Compound & Space group & System & Method & Remark & Result & lab value \\
\hline
titanium dioxide & P3$_2$21 & under biaxial strain of +1.6% in the (0001) plane & r2SCAN & - & calculated smallest valence-to-conduction band gap at the same k-point 3.929 eV & unstrained TiO2 (anatase, I41/amd): smallest direct gap = 3.5 eV \\
CuMn$_4$AlSe$_8$ & F$\bar{4}$3m & - & PET-OMat-S (machine-learned potential) & without LO-TO splitting & highest Γ-point phonon frequency 321 cm-1 & - \\
ordered Sc$_{0.5}$Ga$_{0.5}$N & R$\bar{3}$m & - & PBE & without LO-TO splitting & highest Γ-point phonon frequency 645 cm-1 & - \\
Er$_3$Co$_{11}$C$_4$ & P6/mmm & - & PBE & - & heat of formation -0.16 eV atom⁻¹ & - \\